DFT results

Formula	System	Method	Remark	Core-level Ga 2p binding-energy shift (relative to its element's mean in the defect-free film) [eV]
InGaZnO₄ (amorphous, quench rate = 270 K/ps)	Ga atom (neighbours O at 1.82, 1.85 and 1.88 Å; H at 1.57 Å; nearest metal Ga at 2.98 Å; 1.57 Å from the defect) at interstitial H (charge -1; as H on metal; nearest metals Ga at 1.6 Å, Ga at 2.3 Å, In at 2.5 Å, Ga at 3.0 Å and Ga at 3.2 Å)	HSE06 ΔSCF on r²SCAN geometries	not checked against measurements; a learned potential made the glass; usually not the lowest form at this charge; without the cell's charged background, about 0.2 eV higher per unit of positive charge	-0.14